m-ZrO2, osmium at the zirconium position (Os_Zr), charge -1, spin 1/2, about C1 symmetry, nucleus: Zr with 7 O at 2.06 to 2.26 Å, 3.19 Å from the atom with the most spin | r2SCAN on HSE06 geometries (remark: hardly checked against measurements for such a metal; the isotropic part is numerically unsure by about 3 MHz; the isotropic part lacks core polarization; in a test radical the isotropic part was over 25% off the all-electron value) | isotropic ⁹¹Zr hyperfine coupling a: -11.8 MHz
ordered Hf0.5Zr0.5O2 in Pc, lanthanum at the hafnium position next to titanium at the hafnium position (La_Hf–Ti_Hf), polar orthorhombic phase, Hf and Zr in alternate (001) planes, charge 0, spin 1/2, about C1 symmetry, nucleus: Zr with 7 O at 2.03 to 2.29 Å, 2.26 Å from the atom with the most spin | PBEsol on HSE06 geometries (remark: hardly checked against measurements for such a metal; a lower, rearranged state exists; the isotropic part is numerically unsure by about 3 MHz; the isotropic part lacks core polarization) | isotropic ⁹¹Zr hyperfine coupling a: 5.46 MHz